Simulation summary

PbSiCTe in R3m was studied in DFT (PBE) (remark: doubtful: the gap is so narrow that the bands may be inverted), where its hole effective mass (harmonic mean over directions) equals 0.518 m_0. Measurements on W0.25Ta0.75Se2 (alloy, CdCl2 type, R-3m) find a density of 8.79 g/cm³ (powder, X-ray density). Ta3WSe8 in Imm2 was studied in PBE+D3(BJ), where its density ρ equals 8.945 g/cm³, its average nearest-neighbor distance ⟨dNN⟩ equals 2.574 angstrom, its a-axis length equals 3.388 angstrom, its lattice parameter b equals 25.33 angstrom, its cell parameter along the c axis equals 5.876 angstrom and its average Ta-site bond length (6 nearest neighbors) equals 2.588 angstrom. Within PBE0@PBE, Li2ZrTeO6 in R3 is found to have a calculated direct gap Eg,dir of 5.872 eV. Within DFT (PBEsol), Cs2S3 in Cmc21 is found to have a me* of 0.65 m_0.